Formula; Case; Functional; Remark; Result
As in place of one N atom in the top plane of the N-terminated ε-TaN(10-11) surface; As moves off-site on relaxation; rev-vdW-DF2; metastable, as the impurity lies lower away from the site; "z(As) − z(top atoms of clean surface) 0.94 Å; As displacement from the ideal lattice site 0.94 Å; d_min(As–Ta) 2.52 Å; net Bader charge of As -0.91 e; maximal displacement magnitude among host atoms 0.09 Å"
As in place of one Si atom 5.0 Å below the Si/Ti-terminated TiSi(210) surface; axes b < c < a; rev-vdW-DF2; -; "z(As) − z(top atoms of clean surface) -4.98 Å; As displacement from the ideal lattice site 0.06 Å; d_min(As–Si) 2.51 Å; d_min(As–Ti) 2.54 Å; net Bader charge of As -1.33 e; maximal displacement magnitude among host atoms 0.09 Å"
As substituting for one Cu atom at a depth of 1.2 Å in Cu(110); As moves off-site on relaxation; rev-vdW-DF2; -; "z(As) − z(top atoms of clean surface) 1.01 Å; As displacement from the ideal lattice site 2.17 Å; d_min(As–Cu) 2.38 Å; net Bader charge of As -0.21 e; maximal displacement magnitude among host atoms 0.08 Å"
one As atom filling a single Sc vacancy 4.9 Å beneath the Al/Sc-terminated (111) facet of Al3Sc; As moves off-site on relaxation; rev-vdW-DF2; -; "z(As) − z(top atoms of clean surface) -4.33 Å; As displacement from the ideal lattice site 0.83 Å; d_min(As–Al) 2.52 Å; net Bader charge of As -1.82 e; maximal displacement magnitude among host atoms 0.23 Å"
As_Si defect 2.1 Å beneath the Sc-terminated (010) surface of ScSi; axes c < a < b; rev-vdW-DF2; -; "z(As) − z(top atoms of clean surface) -2.22 Å; As displacement from the ideal lattice site 0.14 Å; d_min(As–Sc) 2.67 Å; d_min(As–Si) 2.71 Å; net Bader charge of As -1.48 e; maximal displacement magnitude among host atoms 0.15 Å"
one As atom filling a single Ni vacancy 2.1 Å beneath the Al/Ni-terminated (110) facet of NiAl; -; rev-vdW-DF2; metastable, as a structure with a displaced host atom lies lower; "z(As) − z(top atoms of clean surface) -1.78 Å; As displacement from the ideal lattice site 0.37 Å; d_min(As–Ni) 2.55 Å; d_min(As–Al) 2.59 Å; net Bader charge of As -1.31 e; maximal displacement magnitude among host atoms 0.44 Å"
Mo/Si-terminated tetragonal MoSi2(110) with one Mo atom at 0.1 Å depth replaced by As; As moves off-site on relaxation; rev-vdW-DF2; metastable, as the impurity lies lower away from the site; "z(As) − z(top atoms of clean surface) 1.38 Å; As displacement from the ideal lattice site 1.82 Å; d_min(As–Si) 2.31 Å; net Bader charge of As -0.51 e; maximal displacement magnitude among host atoms 0.48 Å"
single As_Al defect 4.7 Å beneath the Al-terminated (001) surface of θ-CuAl2; -; rev-vdW-DF2; -; "z(As) − z(top atoms of clean surface) -4.69 Å; As displacement from the ideal lattice site 0.08 Å; d_min(As–Cu) 2.60 Å; d_min(As–Al) 2.62 Å; net Bader charge of As -0.79 e; maximal displacement magnitude among host atoms 0.11 Å"
one As atom filling a single Si vacancy 4.4 Å beneath the Co/Si-terminated (100) facet of CoSi; -; rev-vdW-DF2; -; "z(As) − z(top atoms of clean surface) -4.38 Å; As displacement from the ideal lattice site 0.01 Å; d_min(As–Co) 2.33 Å; d_min(As–Si) 2.78 Å; net Bader charge of As -0.09 e; maximal displacement magnitude among host atoms 0.07 Å"
As in place of one Ta atom 4.2 Å below the Si-terminated TaSi2(10-12) surface; -; rev-vdW-DF2; metastable, as a structure with a displaced host atom lies lower; "z(As) − z(top atoms of clean surface) -3.86 Å; As displacement from the ideal lattice site 0.71 Å; d_min(As–Si) 2.48 Å; d_min(As–Ta) 2.71 Å; net Bader charge of As -0.47 e; maximal displacement magnitude among host atoms 0.41 Å"